DFT results

shandite Co3Sn2S2, +0.5% (0001) biaxial strain; PBE+rVV10L+U; net magnetization: 0.43 Bohr magnetons per atom [experiment: unstrained Co3Sn2S2 (shandite, R-3m): saturation moment per atom = 0.124 μB (single crystal)]
TiOF (R-3m, no. 166); DFT (r2SCAN); net magnetization: 0.33 Bohr magnetons per atom
niobium chromium molybdenum nitride (NbCrMo4N6) (P3m1, no. 156); DFT (PBE) (remark: doubtful); net magnetization: 0.11 Bohr magnetons per atom
Mn2IrPd (C2/m), +1% biaxial strain in the (001) plane; DFT (PBEsol); net magnetization: 0.00 Bohr magnetons per atom
BaEuGe4P4 (P42mc, no. 105); PBE+U; net magnetization: 0.70 Bohr magnetons per atom
Ni2Cu3 (R-3m), +2% uniaxial strain along [0001]; DFT (PBEsol) (remark: doubtful); net magnetization: 0.04 Bohr magnetons per atom
sidorenkite (Na3MnCPO7), +1.6% [010] uniaxial strain; DFT (LDA); net magnetization: 0.38 Bohr magnetons per atom
Cr6Ru4Ni2B (Fd-3m); DFT (PBE); net magnetization: 0.00 Bohr magnetons per atom